Calculated properties

DFT-HSE06 run on BiCoO3 [Pnma], neutral Bi-on-Co antisite defect (BiCo), 40-atom simulation cell finished: total spin magnetic moment of the cell = 0.000 Bohr magnetons, largest single-site spin moment (m_max) = 0.029 Bohr magnetons
DFT-HSE06 run on Sr2MnPt7P3 [F222], Sb at the P position (SbP) (4-fold site), substituted fraction x = 1/6 finished: total spin magnetic moment of the cell = 10.9 Bohr magnetons, largest single-site spin moment (m_max) = 4.510 Bohr magnetons
r²SCAN+D3(BJ) run on Ag2CdGeS4 [Pmn21], V substituting for Ag, 1 in 8 finished: total spin magnetic moment of the cell = 3.926 Bohr magnetons, largest single-site spin moment (m_max) = 2.607 Bohr magnetons
DFT-PBEsol run on HfS3 [P21/m], Ru substituting for S (site 2 of 3), 8.33% Ru (remark: doubtful: the run may have ended in a false, metastable or unconverged electronic or spin state) finished: total spin magnetic moment of the cell = 0.000 Bohr magnetons, largest single-site spin moment (m_max) = 0.000 Bohr magnetons
B3LYP run on Hf3ZrS3Se5 [P1], I at the Se position (ISe) (site 1 of 5), substituted fraction x = 1/10 (remark: doubtful) finished: total spin magnetic moment of the cell = 0.496 Bohr magnetons, largest single-site spin moment (m_max) = 0.084 Bohr magnetons
MS0 run on Ca6PtO8 [Fm-3m], neutral Li interstitial, 30-atom cell finished: total spin magnetic moment of the cell = 1 Bohr magnetons, largest single-site spin moment (m_max) = 0.488 Bohr magnetons, median ħω of optical transitions = 7.732 eV
DFT-PBEsol run on SrZn2F6 [C2/m], neutral Zn vacancy, 36-atom cell (remark: doubtful) finished: total spin magnetic moment of the cell = 0.001 Bohr magnetons
DFT (LDA) run on Mg3In2SnO8 [Cm], neutral Mg-on-In antisite defect (MgIn) (site 1 of 2), 28-atom simulation cell finished: total spin magnetic moment of the cell = 1 Bohr magnetons, largest single-site spin moment (m_max) = 0.178 Bohr magnetons
optB88-vdW run on Mn2SCl2 [C2/m], neutral S-on-Mn antisite defect (SMn), 30-atom simulation cell finished: total spin magnetic moment of the cell = 4.982 Bohr magnetons, largest single-site spin moment (m_max) = 4.441 Bohr magnetons
vdW-DF-cx run on ordered Sn0.5Ge0.5Se, neutral vacancy on the Ge sublattice (VGe) (site 1 of 2) in a sheet, 32-atom simulation cell (remark: doubtful) finished: total spin magnetic moment of the cell = 0.478 Bohr magnetons, largest single-site spin moment (m_max) = 0.072 Bohr magnetons
DFT-r2SCAN run on ordered Cs1.5Rb0.5Te [P-4m2], Sb at the Te position (SbTe), substituted fraction x = 1/8 finished: total spin magnetic moment of the cell = 1 Bohr magnetons
DFT (LDA) run on chalcopyrite AgGaSe2, Fe at the Ga position (FeGa), x_Fe = 10% finished: total spin magnetic moment of the cell = 4.999 Bohr magnetons, largest single-site spin moment (m_max) = 3.591 Bohr magnetons
DFT-PBEsol run on Cs3H2F [P-3m1], neutral interstitial Li (Li_{i}), 24-atom simulation cell (remark: doubtful) finished: total spin magnetic moment of the cell = 0.333 Bohr magnetons, largest single-site spin moment (m_max) = 0.009 Bohr magnetons
SCAN+rVV10 run on MgZn3Si2O8 [C2], neutral Zn vacancy (site 1 of 2), 28-atom cell finished: total spin magnetic moment of the cell = 2 Bohr magnetons, largest single-site spin moment (m_max) = 0.246 Bohr magnetons
DFT-r2SCAN run on CsGdS2 [R-3m], neutral native Gd interstitial (Gd_{i}), 28-atom simulation cell finished: total spin magnetic moment of the cell = 59 Bohr magnetons, largest single-site spin moment (m_max) = 7.671 Bohr magnetons
r²SCAN+D4 run on In2S2Se [I41md], P at the S position (PS), substituted fraction x = 1/16 finished: total spin magnetic moment of the cell = 1 Bohr magnetons, largest single-site spin moment (m_max) = 0.452 Bohr magnetons
DFT-r2SCAN run on Ba2WO5 [Pnma], Pt at the W position (PtW), substituted fraction x = 1/4 finished: total spin magnetic moment of the cell = 2 Bohr magnetons, largest single-site spin moment (m_max) = 0.648 Bohr magnetons
DFT-HSE06 run on Rb2NaNiF6 [Fm-3m], Co at the Ni position (CoNi), substituted fraction x = 1/4 (remark: doubtful: the run may have ended in a false, metastable or unconverged electronic or spin state) finished: total spin magnetic moment of the cell = 3 Bohr magnetons, largest single-site spin moment (m_max) = 0.889 Bohr magnetons
AM05 run on MgHgZn2S4 [I-42m], Cu at the Hg position (CuHg), substituted fraction x = 1/4 (remark: doubtful) finished: total spin magnetic moment of the cell = 0.402 Bohr magnetons, largest single-site spin moment (m_max) = 0.146 Bohr magnetons
DFT-r2SCAN run on Cu2HgI4 [P-42m], neutral interstitial H (H_{i}), 28-atom simulation cell finished: total spin magnetic moment of the cell = 1 Bohr magnetons, largest single-site spin moment (m_max) = 0.198 Bohr magnetons
DFT-r2SCAN run on V5Si3 [P63/mcm], Nb substituting for V (15-fold site), 1 in 20 (remark: doubtful: two programs disagree under PBEsol) finished: total spin magnetic moment of the cell = 0.620 Bohr magnetons
DFT (LDA) run on Ba2NbIrO6 [Fm-3m], K at the Ba position (KBa), substituted fraction x = 1/8 (remark: doubtful) finished: total spin magnetic moment of the cell = 0.088 Bohr magnetons, largest single-site spin moment (m_max) = 0.013 Bohr magnetons
r²SCAN+D3(BJ) run on K2NiF4-type Ca2SiO4 [I4/mmm], Sc at the Ca position (ScCa), substituted fraction x = 1/18 finished: total spin magnetic moment of the cell = 1 Bohr magnetons, largest single-site spin moment (m_max) = 0.524 Bohr magnetons
BLYP run on delafossite CuAlO2 [R-3m], Fe substituting for Cu, 25% Fe finished: total spin magnetic moment of the cell = 3 Bohr magnetons, largest single-site spin moment (m_max) = 2.874 Bohr magnetons
DFT-PBEsol run on SnTiO3 [P-1], Ga at the Sn position (GaSn), substituted fraction x = 1/6 (remark: doubtful: it relaxed to a cell whose proportions differ from the given one's by over 8%) finished: total spin magnetic moment of the cell = 1 Bohr magnetons, largest single-site spin moment (m_max) = 0.159 Bohr magnetons
TM run on RbCaVCl6 [P312], neutral native Ca interstitial (Ca_{i}), 27-atom simulation cell finished: total spin magnetic moment of the cell = 8 Bohr magnetons, largest single-site spin moment (m_max) = 2.354 Bohr magnetons
DFT-HSE06 run on VCrPd14 [P4/mmm], neutral vacancy on the Pd sublattice (v_{Pd}) (site 3 of 5), 32-atom simulation cell (remark: doubtful) finished: total spin magnetic moment of the cell = 7.008 Bohr magnetons
DFT-r2SCAN run on Cs2NiBrCl5 [I4mm], Te at the Br position (TeBr), substituted fraction x = 1/4 finished: total spin magnetic moment of the cell = 3 Bohr magnetons, largest single-site spin moment (m_max) = 0.836 Bohr magnetons
DFT-PBEsol run on fergusonite GdTaO4 [C2/c], Ru at the Ta position (RuTa), substituted fraction x = 1/4 finished: total spin magnetic moment of the cell = 31 Bohr magnetons, largest single-site spin moment (m_max) = 6.886 Bohr magnetons
DFT-PBEsol run on β-FeSi2, Cu at the Si position (CuSi) (site 1 of 2), substituted fraction x = 1/16 (remark: doubtful: the moment doesn't fit the electron count, so bands are partly filled on this k-mesh) finished: total spin magnetic moment of the cell = 1.361 Bohr magnetons, largest single-site spin moment (m_max) = 0.473 Bohr magnetons
PBEsol+SOC run on LaNiO6At [P312], neutral native At interstitial (At_{i}), 27-atom simulation cell finished: total spin magnetic moment of the cell = 0.981 Bohr magnetons, largest single-site spin moment (m_max) = 0.240 Bohr magnetons, max. abs. orbital moment on a single atom = 0.038 Bohr magnetons
TASK run on β-TeO3, vanadium at the Te position, substituted fraction x = 1/8 finished: total spin magnetic moment of the cell = 1 Bohr magnetons, largest single-site spin moment (m_max) = 0.141 Bohr magnetons